Simulation summary

PBE+U run on hexagonal MoN2O2Sc2 (P-6m2), under 2.5 GPa finished: net magnetization = 0.09 μB/atom
r²SCAN run on monoclinic ordered MgS0.8Se0.2 (Cm) finished: E_f = -1.61 eV atom⁻¹